Ti2Cr2GaC3 (P63/mmc) (j: 0.55, double counting: fixed, bands: pbesol, kelvin: 600) was studied in PBEsol+DMFT at 600 K with J = 0.55 eV and a fixed double counting, paramagnetic, where its DMFT gap in the paramagnetic phase equals 0.0 eV, its effective mass enhancement from dynamical mean-field theory equals 1.54, its Sommerfeld coefficient γ per formula unit from DMFT equals 19.0 mJ/(mol K²), its largest long-lived local moment of the paramagnet along a single axis from dynamical mean-field theory equals 0.63 Bohr magnetons and its maximum DMFT instantaneous local moment √⟨m_z²⟩ equals 1.97 Bohr magnetons.